Calculated properties

Q: What does PW91 give for a 2D sheet of indium monotelluride (+2% biaxial strain in its plane)?
A: The total energy per atom referenced to zero strain is 4.232 meV/atom and the mean in-plane stress (σxx + σyy)/2 (negative in compression) is 0.986 N/m.

Task: estimate the r2SCAN+SOC result for SnWO₅ (space group No. 26) (-1% uniaxial strain along [001]).
Answer: total energy per atom referenced to zero strain 0.200 meV/atom and σ (uniaxial, tension positive) -0.377 GPa

Q: What does MACE-MPA-0 (machine-learned potential) give for L12 Pt₃Ga (space group No. 221) (+4.5% uniaxial strain along [001])?
A: The total energy per atom referenced to zero strain is 11.35 meV/atom and the σ (uniaxial, tension positive) is 5.455 GPa.

Q: What does PET-OMAD-S (machine-learned potential) give for Ge₅Si₇ (space group No. 156) (-2% uniaxial strain along [1-100])?
A: The total energy per atom referenced to zero strain is 3.164 meV/atom and the σ (uniaxial, tension positive) is -2.437 GPa.

Task: estimate the PBE result for In₂GaAl₃N₆ (space group No. 8) (+1.5% biaxial strain in the (001) plane, other dimensions held).
Answer: total energy per atom referenced to zero strain 6.267 meV/atom and mean in-plane stress σ∥ (positive = tensile) 5.332 GPa

Task: estimate the r2SCAN+D3(BJ) result for Cd₂SnZnO₄ (space group No. 6) (+1.2% biaxial strain in the (001) plane).
Answer: total energy per atom referenced to zero strain 1.408 meV/atom and mean in-plane stress σ∥ (positive = tensile) 1.424 GPa

Q: What does PBE give for CdZnSeTe (space group R3m) (-0.8% biaxial strain in the (0001) plane)?
A: The total energy per atom referenced to zero strain is 1.149 meV/atom and the mean in-plane stress σ∥ (positive = tensile) is -0.716 GPa.

Task: estimate the GFN1-xTB (tight binding) result for WMoSe₄ (space group No. 187) (-1.5% biaxial strain in the (0001) plane).
Answer: total energy per atom referenced to zero strain 4.844 meV/atom and mean in-plane stress σ∥ (positive = tensile) -2.764 GPa

Q: What does rigid-ion Morse (force field) give for calcium zirconium oxide (space group No. 8) (-1.6% biaxial strain in the (010) plane) (remark: doubtful: it relaxed to a cell whose proportions differ from the given one's by over 8%)?
A: The total energy per atom referenced to zero strain is 4.722 meV/atom and the mean in-plane stress σ∥ (positive = tensile) is -3.554 GPa.

Q: What does PET-OMat-S+D3(BJ) (machine-learned potential) give for Ba3Ti2ZrO9 (space group Cmmm) (-0.8% biaxial strain in the (001) plane)?
A: The total energy per atom referenced to zero strain is 1.845 meV/atom and the mean in-plane stress σ∥ (positive = tensile) is -2.763 GPa.

Q: What does PET-OMat-S (machine-learned potential) give for In₄AlP₅ (space group No. 160) (+2.4% biaxial strain in the (10-10) plane, other dimensions held)?
A: The total energy per atom referenced to zero strain is 13.12 meV/atom and the mean in-plane stress σ∥ (positive = tensile) is 3.274 GPa.

Task: estimate the PET-OMAD-S (machine-learned potential) result for HgZn₄Se₄Te (space group No. 44) (-1.2% biaxial strain in the (001) plane).
Answer: total energy per atom referenced to zero strain 1.393 meV/atom and mean in-plane stress σ∥ (positive = tensile) -0.758 GPa